CaC2 in P2/m by r²SCAN → calculated minimum direct energy gap 1.17 eV
niobium manganese silicide (NbMn4Si2) in P4_2/mnm, no. 136 by r²SCAN → site magnetic moment (max.) 2.61 μ_B, μ_0M_s 0.00 T, magnitude of the spin polarisation of the Fermi-level density of states 0.00 %, min(E_non-FM) − EFM -203 meV per magnetic atom
CaCd3Zn4Al4As4S8 in R3m, no. 160 by r²SCAN → crystallographic density Dx 4.16 g cm⁻³, formation energy with respect to competing phases 77 meV/atom, crystal binding energy relative to isolated atoms 3.40 eV per atom
strontium nickel silicide (SrNi5Si3) in Cmcm, no. 63 by r²SCAN → formation energy per atom -0.59 eV per atom
Li2MgCdHfO5 in Cm by r²SCAN → volume 10.4 Å3/atom
BaBe(BF4)F3(110) slab in P2_1, no. 4 by r²SCAN → surface energy σ 0.32 J m⁻²
Tc2OBr2Cl4 in C2/m, (401) surface by r²SCAN+rVV10 → surface energy σ 0.16 J m⁻²
BiSbSe4 in P1 by r²SCAN+rVV10 → crystallographic density Dx 6.28 g cm⁻³, formation energy with respect to competing phases 36 meV/atom, crystal binding energy relative to isolated atoms 2.96 eV per atom
ScNiCuGa intermetallic in F-43m, no. 216 by revTPSS → volume 13.7 Å3/atom
Au3IrOF4 in P-1, no. 2 by r²SCAN → formation energy per atom -0.94 eV per atom
nickel gold sulfide (Ni3AuS4) in R-3m, no. 166 by r²SCAN → site magnetic moment (max.) 1.12 μ_B, μ_0M_s 0.10 T, magnitude of the spin polarisation of the Fermi-level density of states 74 %
Sc3AlN4 in R-3m by r²SCAN → crystallographic density Dx 4.27 g cm⁻³, formation energy with respect to competing phases 110 meV/atom, crystal binding energy relative to isolated atoms 6.29 eV per atom